First-principles data

Q: What does r2SCAN+rVV10 give for Ag2CdSiTe4 (I-42m) (no spin)?
A: The formation energy is -0.18 eV per atom.

Task: estimate the PBEsol result for Hf3BN2 (Cmcm).
Answer: formation energy -1.52 eV per atom

Q: What does HSE06 give for BaAu2SiSe4 (I222)?
A: The formation energy is -0.86 eV per atom.

Q: What does r2SCAN give for HfVGe (I4/mmm) (no spin)?
A: The formation energy is -0.68 eV per atom.

Task: estimate the r2SCAN+rVV10 result for K3Bi2 (C2/c).
Answer: formation energy -0.47 eV per atom

Q: What does optB86b-vdW give for Sn2SeS (Pmc21)?
A: The formation energy is -0.50 eV per atom.

Q: What does r2SCAN+rVV10 give for Cu2HfGa (P63/mmc)?
A: The formation energy is -0.33 eV per atom.

Q: What does r2SCAN+rVV10 give for NbAl31Sb8As24 (R3m)?
A: The formation energy is -0.45 eV per atom.

Task: estimate the r2SCAN+rVV10 result for Co2SnAs (P21/c).
Answer: formation energy -0.11 eV per atom

Task: estimate the r2SCAN result for Sr16Nb7SbO24N8 (Amm2).
Answer: formation energy -2.62 eV per atom

Task: estimate the r2SCAN result for LuMn2Ge2 (I4/mmm).
Answer: formation energy -0.50 eV per atom

Q: What does PBEsol give for Hf2Nb2Rh (I4/mmm)?
A: The formation energy is -0.38 eV per atom.

Task: estimate the r2SCAN+rVV10 result for Ag2SiSeS2 (Imm2).
Answer: formation energy -0.38 eV per atom

Q: What does HSE06 give for Ga4SnSb2Se (I-42m)?
A: The formation energy is -0.25 eV per atom.

Q: What does r2SCAN give for Ce2Mn2Co15 (R-3m)?
A: The formation energy is -0.07 eV per atom.

Task: estimate the r2SCAN result for AgZn2InTe4 (I-42m).
Answer: formation energy -0.46 eV per atom